Computed values

r2SCAN on HSE06 geometries run on monoclinic ZrO2 (P21/c), Ca on Zr's site next to Si on Zr's site, charge -1, spin 1/2, about C1 symmetry, nucleus: Zr with 7 O at 2.07 to 2.26 Å, 2.26 Å from the atom with the most spin (remark: this charge is never the stable one; the isotropic part lacks core polarization; in a test radical the isotropic part was over 25% off the all-electron value) finished: axial hyperfine parameter b of ⁹¹Zr (defined by A∥ = a + 2b) = -0.39 MHz
hybrid DFT (HSE06) run on ordered Hf0.5Zr0.5O2 (Pc), substitutional Mn on the Hf site (MnHf), polar orthorhombic phase, Hf and Zr in alternate (001) planes, charge +1, spin 2, about C1 symmetry, nucleus: Zr with 7 O at 2.02 to 2.33 Å, 3.28 Å from the atom with the most spin (remark: hardly checked against measurements for such a metal; a state with opposed spins is lower; the ground state is unsure; the isotropic part lacks core polarization) finished: axial hyperfine parameter b of ⁹¹Zr (defined by A∥ = a + 2b) = -0.42 MHz